First-principles data

crystal; space group; system; theory; result
FeSr2O3F; P4/nmm; -; r2SCAN+U; magnetic moment per atom 0.00 μB per atom
Ru4C; R-3m; nonmagnetic calculation; r²SCAN; ΔHf 0.14 eV/atom
MnGeBO5; Pnma; -; r2SCAN+U; "density ρ 4.40 g/cm3; E_compound − E_competing phases 51 meV per atom"
K2Co2Si2O9; P-1; -; r²SCAN; volume 15.2 Å³/atom
Pb4ZrTi3O12 (PZT 25/75); I4mm; -; r2SCAN+rVV10; bulk modulus B 107 GPa
LaMg2MnGaP4; Pnma; -; r2SCAN+rVV10; "density ρ 3.51 g/cm3; E_compound − E_competing phases 93 meV per atom; energy of cohesion 4.01 eV/atom"
FeNb5O14; P1; -; r²SCAN; bulk modulus B 166 GPa
Bi2La7Br6; Fm-3m; -; HSEsol; volume 31.6 Å³/atom